First-principles data

Nb on Si's site at the C core of the Frank partial of vacancy type in SiC (space group P63mc) (4H polytype, Burgers vector 1/4[0001], line along ⟨11-20⟩, fault plane (0001), lowest core structure found, one defect per 12.3 Å of line) was studied in r²SCAN, where its nearest-neighbour distance of Nb in the bulk, charge state +1 equals 2.02 Å and its net charge on the niobium atom from Löwdin population analysis, for the bulk defect with total charge +1 equals 1.23 e.
Within DD-RSH-CAM, interstitial O in galena (PbS) (space group Fm-3m) (remark: a lower state may be missing; spin-orbit coupling matters here, and is left out; this method missed its lab check) is found to have a (0/-2) charge transition level above the VBM of 0.26 eV and a (0/-2) charge transition level below the CBM of 0.33 eV.